DFT results

DFT (r2SCAN) predicts that Y3Zn in Cmmm has a cell volume per atom of 28 A^3/atom.

r²SCAN+D4 predicts that CaMg5As4 in P-3m1 has a calculated minimum direct band gap of 1.966 eV.

DFT (r2SCAN) gives a neutral Hg-on-Cd antisite (site 2 of 2) in Cd2HgS3 in P3m1 (24-atom cell, from the pure elements) a defect formation enthalpy ΔH_f of 1.2 eV.

MGGAC gives AgLiCdSiSe2S2 in P1 an absorption edge at α = 10 μm⁻¹ of 3.744 eV, a reflectivity R(λ = 589 nm) of 16.45 %, a refractive index at 589 nm of 2.365, a k (589 nm) of 0.000, a refractive index at 193 nm of 2.297 and a k (193 nm) of 1.325.

rev-vdW-DF2 gives BiSbSeTe2 in R3m an a of 4.289 Å, a lattice parameter c of 59.64 Å, a crystal density of 6.973 g/cm^3, a ⟨d_NN⟩ of 3.008 Å and a mean interlayer distance of 9.940 Å.

SevenNet-0 (machine-learned potential) gives TiCo8 in I4/mmm a cell volume per atom of 11 A^3/atom.

DFT (r2SCAN) predicts that the (010) facet of W3Mo2Ni in Amm2 (8.1 Å slab) has a surface formation energy of 3.3 J m-2.

r²SCAN+SOC predicts that YPd6Cu6 in C2/m has an electronic density of states near the Fermi level (within about 0.4 eV) of 0.311 states/eV per atom.